Simulation summary

[RPBE] WSi2 in I4/mmm, no. 139, C11b, tension ∥ [001] plus a constant hydrostatic stress σh = 2 GPa (tensile), other σij relaxed, σ and ε referenced to the state under σh alone: true axial stress σt under 1% tensile strain = 4.52 GPa, true axial stress σt under 2.5% tensile strain = 10.5 GPa, true axial stress σt under 5% tensile strain = 18.4 GPa, true axial stress σt under 7.5% tensile strain = 24.4 GPa
[RPBE] GaN in P63mc, ordered alloy with Sc on 1 of 6 Ga sites, wurtzite structure, neutral Ga5ScN6 cell of symmetry P31m, in tension along [0001], other stresses relaxed: true axial stress σt under 13.8% tensile strain = 22.8 GPa, true axial stress σt under 15% tensile strain = 20.2 GPa
[r2SCAN meta-GGA] C in Fd-3m, under a constant hydrostatic pressure of 8 GPa, in tension along [111], other stresses relaxed, stress and strain counted from the hydrostatic state: true axial stress σt under 1% tensile strain = 12.5 GPa, true axial stress σt under 2.5% tensile strain = 29.8 GPa, true axial stress σt under 5% tensile strain = 54.5 GPa, true axial stress σt under 7.5% tensile strain = 73.8 GPa, true axial stress σt under 10% tensile strain = 87.4 GPa, true axial stress σt under 12.5% tensile strain = 94.1 GPa
[DFT (PBEsol)] Ge in Fd-3m, no. 227, stretched along [111] with all other stress components relaxed to a constant 2 GPa hydrostatic tension, stress and strain in excess of their hydrostatic values: true axial stress σt under 1% tensile strain = 1.25 GPa, true axial stress σt under 2.5% tensile strain = 2.99 GPa, true axial stress σt under 5% tensile strain = 5.65 GPa, true axial stress σt under 7.5% tensile strain = 7.85 GPa, true axial stress σt under 10% tensile strain = 9.50 GPa, true axial stress σt under 12.5% tensile strain = 10.6 GPa